Calculated properties

Compound & System & Functional & Remark & Si 2p3/2 core-electron binding energy (CEBE) from the adsorbate-free substrate's vacuum level on a scale anchored to one measured line [eV] & Si 2p3/2 CLS relative to the substrate component [eV] & Initial-state component of the Si 2p3/2 binding energy shift with respect to the substrate line [eV] & Final-state term of ΔE_B(Si 2p3/2) relative to the substrate peak [eV] \\
\hline
amorphous SiO2 surface at a coverage of 4.1 OH per nm² & Si atom (in C3H9O3Si; bonded to 3 O, and to O of the surface) of the adsorbed product of the step O-H* + SiPh(OMe)3 → O-Si(OMe)3* + C6H6, 0.69 nm⁻² coverage & r²SCAN ΔSCF on r²SCAN+rVV10 geometries & its lab check passed, but had no case like this; one small patch, and a learned potential made the glass; the surface is metastable, as it has a lower form; the product may have lower forms & 108.26 & -0.60 & -0.79 & 0.19 \\
bare Si(100) in the p(2×2) buckled-dimer reconstruction & surface Si atom (bonded to 3 Si, and to Cl of the adsorbate; 0.3 Å below the adsorbate-free surface's top heavy atom) beside reacted BCl3 (split into BCl2 (on Si) and Cl (on Si)), 0.85 nm⁻² coverage & r²SCAN ΔSCF on r²SCAN+rVV10 geometries & its lab check passed, but had no case like this; other products may be lower & 105.10 & 0.86 & 0.64 & 0.22 \\